First-principles data

We ran HSE06 on a germanium–nitrogen defect pair (Ge_Si–Nᵢ) in Si (spin magnetic moments of 1 and 0 μB in charge states 0 and -1, respectively, metastable in charge state 0) (remark: such values missed their lab check) and found that its photoluminescence linewidth at 0 K for recombination of a conduction-band electron with the defect in charge state 0 is 0.10 eV and its spectral width of the emission at T = 0 K (h⁺ capture, initial q = -1) is 0.07 eV.

We ran LAK on r²SCAN geometries on an O atom (bonded to 2 In and 1 Ga; 2.55 Å from the defect) at an O vacancy (charge 0; the missing O was bonded to 3 In and 1 Ga; nearest metals In at 1.7 Å, In at 2.3 Å, Ga at 2.5 Å, Ga at 2.8 Å and In at 2.8 Å) in a-InGaZnO (In:Ga:Zn = 2:3:1) (remark: such values missed their lab check; a learned potential made the glass) and found that its ¹⁷O C_Q is 4.25 MHz.